crystal, symmetry, method, remark, net moment [μB per atom]
As1 In1 Te1 Zn1, R3m, r2SCAN+rVV10, -, 0.00
Ag1 O12 V4 Zn3, R-3, r2SCAN+U, the magnetic order is undecided, 0.15
Cr1 F3, R-3c, r²SCAN, -, 0.00
InO, I4/mmm, r2SCANh, -, 0.00
Zr15VO32, P1, r2SCAN+U, the magnetic order is undecided, 0.02
C3 Hf4 O1, Cmmm, r²SCAN, -, 0.00
Cu2 Pb1 S4 Si1, P3221, HSE06+D3, -, 0.00
Ca1 Si2 Y1, Pmmn, r2SCAN+rVV10, -, 0.00
Cs1 Hg1 Pr1 Se3, Cmcm, HSEsol, 4f moments left out, 0.00
cubic Laves phase LaAl2, Fd-3m, r²SCAN, -, 0.00
Ce2 Ni1 Pt1 Sn2, Pmc21, r²SCAN, the magnetic order is undecided, 0.00
Ca3 O12 Ra1 Ti4, P4/mmm, r2SCANh, -, 0.00
Cd1 Li1 Mg1, Cmcm, r²SCAN, -, 0.00
InGaN2, I-42d, r²SCAN, -, 0.00
Hg13 La3, Amm2, r²SCAN, -, 0.00
Al1 C1 O1 Sc1, P63mc, r²SCAN, -, 0.00
Cd1 O6 Sb2, P-31m, HSE, -, 0.00
La8 Nb7 O32 V1, P2, r2SCAN+rVV10, -, 0.00
Ti3Cu3O, Fd-3m, r²SCAN, -, 0.20
Ca1 O6 Sb3, R-3, r2SCAN+rVV10, -, 0.00
AgTa3O8, P21/c, r²SCAN, -, 0.00
Ca3Mn2WO9, P21/c, r2SCAN+U, the magnetic order is undecided, 0.53
Cu1 K1 S3 Th1, Cmcm, r²SCAN, -, 0.00
CuZn3InS5, P1, r2SCANh, -, 0.00
ErFe4Ge2, Pnnm, r²SCAN, 4f moments left out, 1.39
N1 O2 Zr6, Pnnm, r²SCAN, -, 0.00
TiCuSiAs, P4/nmm, GGA-PBEsol, -, 0.00
Pt1 Sn1 Te1, P213, r²SCAN, -, 0.00
Co1 Fe2 Mn1, I4/mmm, r²SCAN, -, 0.69
Cu1 O1 Zr3, Cmcm, r²SCAN, -, 0.00
Pt6 Y1 Zr1, Fm-3m, r²SCAN, -, 0.00
Ce3 Pt4, R-3, r²SCAN, the magnetic order is undecided, 0.41